Calculated properties

CuAg3Nb4O12 (space group P1) by DFT-r2SCAN (remark: doubtful) -> hole effective mass mh* harmonically averaged over directions 4.696 m_e
AlBiV₂O₈ (space group P-1, no. 2) by WC (remark: doubtful) -> hole effective mass mh* harmonically averaged over directions 1.340 m_e
ordered Mg₀.₈Zn₀.₂Se (space group R3m, no. 160) by DFT-PBEsol -> hole effective mass mh* harmonically averaged over directions 0.452 m_e, Voigt–Reuss–Hill shear modulus 16.63 GPa, modulus of elasticity (Hill average) 44.97 GPa, elastic stiffness c11 78.03 GPa, elastic stiffness c12 38.71 GPa
Sn₂Ge₃SeTe₄ (space group R3m, no. 160) by r2SCAN+rVV10 -> hole effective mass mh* harmonically averaged over directions 0.393 m_e
NaAgIn₂Te₄ (space group I-42m, no. 121) by DFT-PBEsol (remark: doubtful: the gap is so narrow that the bands may be inverted) -> hole effective mass mh* harmonically averaged over directions 0.141 m_e
SnAu2F8 (space group P-1), sheet, 1 layer by rVV10 (remark: doubtful) -> hole effective mass mh* harmonically averaged over directions 6.909 m_e
HfZrTi₆Pd₈In₄Sb₄ (space group C2, no. 5) by HSE12 -> hole effective mass mh* harmonically averaged over directions 0.712 m_e
Rb₂GeClBr₃ (space group Immm, no. 71) by optB88-vdW -> hole effective mass mh* harmonically averaged over directions 0.186 m_e, Voigt–Reuss–Hill shear modulus 6.95 GPa, modulus of elasticity (Hill average) 18.83 GPa, ν_VRH 0.355, polycrystalline longitudinal elastic wave velocity vl 2.968 km s⁻¹, vt (polycrystal) 1.409 km s⁻¹
PbZn₂CdSSe₃ (space group Pmm2, no. 25) by BLYP (remark: doubtful) -> hole effective mass mh* harmonically averaged over directions 0.781 m_e
HfVSn₂O₈ (space group Immm, no. 71) by HISS (remark: doubtful) -> hole effective mass mh* harmonically averaged over directions 2.558 m_e
ordered AuBr₀.₅I₀.₅ (space group P4₂cm, no. 101), two-dimensional structure, 4 layers by optB88-vdW (remark: doubtful: the gap is so narrow that the bands may be inverted) -> hole effective mass mh* harmonically averaged over directions 0.496 m_e
Li₂ReBr₆ (space group P-31m, no. 162) by rVV10 (remark: not the ground state; doubtful) -> hole effective mass mh* harmonically averaged over directions 1.463 m_e
K2PtTeSe (space group C2/m) by MS-PBEl (remark: doubtful) -> hole effective mass mh* harmonically averaged over directions 1.539 m_e
ordered ZrS₀.₅Se₁.₅ (space group Pmn2₁, no. 31) by mBEEF -> hole effective mass mh* harmonically averaged over directions 0.329 m_e
Cs₂K₂CdAsP (space group R3m, no. 160) by DFT-r2SCAN -> hole effective mass mh* harmonically averaged over directions 1.447 m_e, Voigt–Reuss–Hill shear modulus 6.00 GPa, modulus of elasticity (Hill average) 15.88 GPa, mixing enthalpy with respect to R-3m Cs₂K₂CdP₂ and R-3m Cs₂K₂CdAs₂ 0.722 meV per atom, ν_VRH 0.323, polycrystalline longitudinal elastic wave velocity vl 2.702 km s⁻¹
β-InSe (space group P63/mmc) by rev-vdW-DF2 (remark: doubtful: the gap is so narrow that the bands may be inverted) -> hole effective mass mh* harmonically averaged over directions 0.078 m_e; vs experiment: InSe (γ, R3m): hole mass = 0.17 m_e (along c, photoluminescence)